Calculated properties

According to RPBE//rev-vdW-DF2, Ru(CH3C(O)CHC(CH2)O)(acac) adsorbed on Ru(0001) (acac: acetylacetonate) (remark: the same calculation in rev-vdW-DF2 missed its lab check) has a formation energy ΔEf with respect to solid ruthenium and gaseous CH₄, H₂O and H₂ of 13.98 eV. According to r2SCAN+rVV10//rev-vdW-DF2, SiH₃SiH₂(ads) on CoSi₂(111) with Si termination and a precoverage of 16.1 Si/nm² (periodic surface cell of 1.12 square nanometres) (remark: the same calculation in rev-vdW-DF2 missed its lab check on clean surfaces) has a reaction energy of formation from gaseous SiH₄ and gaseous H₂ of -0.87 eV. At the optB88-vdW//rev-vdW-DF2 level, TiHI₃ adsorbate on Al₃Ti(110), Al-terminated (remark: the same calculation in rev-vdW-DF2 missed its lab check) shows a formation energy E_f with respect to solid titanium and gaseous HI and H₂ of -6.04 eV. At the optB88-vdW//rev-vdW-DF2 level, MoCp adsorbed on Mo/N-terminated β-Mo2N(001) (remark: the same calculation in rev-vdW-DF2 missed its lab check) shows a formation energy E_f with respect to solid molybdenum and gaseous CH₄ and H₂ of 4.99 eV. At the rev-vdW-DF2 level, CH adsorbed on the Al/Co-terminated CoAl(110) surface (remark: this method missed its lab check) shows a reaction energy of formation from gaseous CH₄ and gaseous H₂ of 0.88 eV. At the r2SCAN+rVV10//rev-vdW-DF2 level, CCHCHCHO* on Mo(321) (remark: the same calculation in rev-vdW-DF2 missed its lab check) shows a ΔEf (vs. CH₄(g), H₂O(g), H₂(g)) of 2.55 eV. According to HISS, one F atom replacing one O atom in amorphous In-Zn oxide (In:Zn atomic ratio 1:1) (fourfold oxygen site, bonds before substitution 1.92, 1.96 and 2.04 Å to Zn and 2.21 Å to In, εF at the CBM, ½F₂ and ½O₂ as references) (remark: a learned potential made the glass; not checked against measurements; one site in one model; includes a lasting rearrangement of the glass) has an E^f (q = +1) of -1.51 eV. According to HISS, interstitial O in amorphous In-Ga-Zn oxide (In:Ga:Zn = 3:2:1) (at a site where it rests at charge 0 as a peroxide ion, with O bonded to Ga at 1.94 Å, Ga at 2.00 Å, and O bonded to Zn at 1.97 Å, Zn at 2.35 Å, Fermi level at the conduction band minimum, against ½O2) (remark: a learned potential made the glass; not checked against measurements, and a related check on crystals missed; one site in one model) has an E^f (q = 0) of 1.11 eV and an E^f (q = -2) of -1.40 eV. At the DD-PBE0 level, F on O's site in amorphous In-Ga-Zn oxide (In:Ga:Zn = 2:1:3) (mean over sites, Fermi level at the conduction band minimum, against ½F2 and ½O2) (remark: a learned potential made the glass; not checked against measurements; some of its traps are shallow in r2SCAN, and may ionise in a larger cell) shows an E^f (q = -1) of 0.40 eV. According to r2SCAN+rVV10//rev-vdW-DF2, Ta(NH)Br₃ adsorbed on the nitrogen-terminated (101̄1) face of epsilon-phase TaN (remark: the same calculation in rev-vdW-DF2 missed its lab check; some starts fell apart, so it may be short-lived) has a formation energy ΔEf with respect to solid tantalum and gaseous HBr, NH₃ and H₂ of -7.82 eV. At the r2SCAN level, a-In-Ga-O (In:Ga = 1:5) containing an F_i defect (fluoride site at q = -1, bond lengths F–Ga 1.96 Å and F–In 2.23 Å, EF at the CBM, referenced to ½F₂) (remark: a learned potential made the glass; not checked against measurements; one site in one model) shows an E^f (q = -1) of -3.30 eV. At the HSE06 level, F on O's site in amorphous InGaZnO4 (at an O site originally bonded to Zn at 1.91 Å, In at 2.09 Å, In at 2.18 Å, In at 2.27 Å, Fermi level at the conduction band minimum, against ½F2 and ½O2) (remark: a learned potential made the glass; not checked against measurements; one site in one model) shows an E^f (q = +1) of -0.42 eV and an E^f (q = -1) of 0.41 eV. According to optB88-vdW//rev-vdW-DF2, SiHF on the Si-terminated IrSi(011) surface (axes b < a < c) (remark: the same calculation in rev-vdW-DF2 missed its lab check) has a ΔEf (vs. HF(g), SiH₄(g), H₂(g)) of -2.55 eV. According to HSE06 (relaxed in HSE06), one F atom replacing one O atom in amorphous In-Zn oxide (In:Zn atomic ratio 1:2) (at an O site originally bonded to Zn at 2.02 Å, In at 2.09 Å, In at 2.13 Å, Zn at 2.22 Å, Fermi level at the conduction band minimum, against ½F2 and ½O2) (remark: a learned potential made the glass; not checked against measurements; one site in one model; may include the glass's own relaxation; the ion has left its site, so it's more like an interstitial near a neutral vacancy) has an E^f (q = -1) of -0.32 eV. According to r2SCAN+rVV10//rev-vdW-DF2, CHCC adsorbed on Cu(111) (remark: the same calculation in rev-vdW-DF2 missed its lab check) has a reaction energy of formation from gaseous CH₄ and gaseous H₂ of 6.16 eV. According to rev-vdW-DF2, CH₃CH(CH₃)NCHCNCH(CH₃)CH₃ adsorbed on the Co/Si-terminated CoSi(100) surface (remark: this method missed its lab check) has a ΔEf (vs. CH₄(g), NH₃(g), H₂(g)) of 5.50 eV. At the r2SCAN+rVV10//rev-vdW-DF2 level, CH₃CH₂CHC adsorbed on Si-terminated TiSi₂(111) (Strukturbericht C54) (remark: the same calculation in rev-vdW-DF2 missed its lab check) shows a reaction energy of formation from gaseous CH₄ and gaseous H₂ of 3.79 eV. At the HISS level, interstitial Cl in amorphous In-Ga-Zn oxide (In:Ga:Zn = 5:1:3) (at a site where it rests at charge -1 as a chloride ion, with Cl bonded to In at 2.71 Å, In at 2.76 Å, In at 2.85 Å, Fermi level at the conduction band minimum, against ½Cl2) (remark: a learned potential made the glass; not checked against measurements; one site in one model) shows an E^f (q = -1) of -1.79 eV. According to HSE06, N on O's site in amorphous In-Ga-Zn oxide (In:Ga:Zn = 10:1:1) (at an O site originally bonded to In at 2.07 Å, In at 2.10 Å, In at 2.16 Å, Fermi level at the conduction band minimum, against ½N2 and ½O2) (remark: a learned potential made the glass; not checked against measurements, and a related check on crystals missed; a single hole may be bound too weakly; one site in one model) has an E^f (q = 0) of 4.47 eV. According to r2SCAN+rVV10//rev-vdW-DF2, CH₃C(CH₂)CH₂ adsorbed on the Al/Rh-terminated RhAl(110) surface (remark: the same calculation in rev-vdW-DF2 missed its lab check) has a reaction energy of formation from gaseous CH₄ and gaseous H₂ of 3.05 eV. According to PBEsol on r2SCAN geometries, a neutral monovacancy (Vac_Rh) in elemental rhodium (No. 225) (remark: not checked against measurements) has a defect formation energy of 2.17 eV. At the r2SCAN level, a substitutional fluorine impurity (F_O) in amorphous In-Ga-Zn-O of composition In:Ga:Zn = 3:1:1 (Fermi level at the conduction band edge, reference states ½F₂ and ½O₂, oxygen site with original nearest neighbors Ga (2.00 Å) and In (2.19, 2.32, 2.34 Å)) (remark: a learned potential made the glass; not checked against measurements; one site in one model; in a larger cell the conduction band may take its electrons) shows an E^f (q = -1) of 0.37 eV. At the r2SCAN level, a substitutional nitrogen impurity (N_O) in amorphous In-Ga-Zn-O of composition In:Ga:Zn = 2:1:2 (on a threefold O site with Ga (1.78, 1.91 Å) and In (2.15 Å) neighbors in the defect-free host, Fermi energy at the conduction band edge, with respect to ½N₂ and ½O₂) (remark: a learned potential made the glass; not checked against measurements, and a related check on crystals missed; one site in one model) shows an E^f (q = +1) of 5.23 eV and an E^f (q = -1) of 4.70 eV. At the optB88-vdW//rev-vdW-DF2 level, SiCl on the Ni/Si-terminated NiSi(010) surface (b < a < c setting) (remark: the same calculation in rev-vdW-DF2 missed its lab check) shows a ΔEf (vs. SiH₄(g), HCl(g), H₂(g)) of -1.78 eV. According to r2SCAN, F on O's site in amorphous In-Ga-Zn oxide (In:Ga:Zn = 5:1:6) (at an O site originally bonded to Zn at 1.90 Å, Zn at 1.93 Å, In at 2.09 Å, Fermi level at the conduction band minimum, against ½F2 and ½O2) (remark: a learned potential made the glass; not checked against measurements; one site in one model; includes a lasting rearrangement of the glass) has an E^f (q = +1) of -1.66 eV. At the optB88-vdW//rev-vdW-DF2 level, CHCHO* on W(110) (remark: the same calculation in rev-vdW-DF2 missed its lab check) shows a ΔEf (vs. CH₄(g), H₂O(g), H₂(g)) of 0.80 eV. At the HSE06 (relaxed in HSE06) level, a substitutional nitrogen impurity (N_O) in amorphous In-Ga-Zn-O of composition In:Ga:Zn = 1:1:2 (replacing O that was bonded to Zn at 1.93, 2.01 and 2.11 Å and In at 2.08 Å, Fermi energy at the conduction band edge, with respect to ½N₂ and ½O₂) (remark: a learned potential made the glass; not checked against measurements, and a related check on crystals missed; one site in one model) shows an E^f (q = +1) of 5.44 eV, an E^f (q = 0) of 4.67 eV and an E^f (q = -1) of 4.03 eV. According to HSE06, O vacancy near the amorphous HfO₂/amorphous In₃GaZn₂O₈ interface (interface 2, depth 0.7 Å into a-In₃GaZn₂O₈, CN(Hf) = 1, CN(In) = 3, Fermi energy at the a-In₃GaZn₂O₈ VBM, molecular O₂ as reference) (remark: one site in one model; not checked against measurements) has a defect formation energy E_f for q = +1 of 1.50 eV and a defect formation energy E_f for q = 0 of 3.60 eV. At the r2SCAN+rVV10//rev-vdW-DF2 level, CC(C)NH₂* on Co(0001) (remark: the same calculation in rev-vdW-DF2 missed its lab check) shows a ΔEf (vs. CH₄(g), NH₃(g), H₂(g)) of 5.25 eV. At the HSE06 (relaxed in HSE06) level, interstitial fluorine in amorphous indium gallium zinc oxide (In:Ga:Zn = 4:2:3) (site occupied as fluoride at defect charge -1, F shared by two In cations 2.09 and 2.09 Å away, electron chemical potential at the CBM, ½F₂ reference state) (remark: a learned potential made the glass; not checked against measurements; one site in one model; includes a lasting rearrangement of the glass) shows an E^f (q = -1) of -4.01 eV. According to optB88-vdW//rev-vdW-DF2, cyclo-[C(CHCH)CCCHCH] on Si-terminated NiSi₂(111) (remark: the same calculation in rev-vdW-DF2 missed its lab check) has a reaction energy of formation from gaseous CH₄ and gaseous H₂ of 8.58 eV. At the r2SCAN+rVV10//rev-vdW-DF2 level, atomic Si adsorbed on Ru/Si-terminated CsCl-type RuSi(110) (remark: the same calculation in rev-vdW-DF2 missed its lab check) shows a reaction energy of formation from gaseous SiH₄ and gaseous H₂ of 0.08 eV.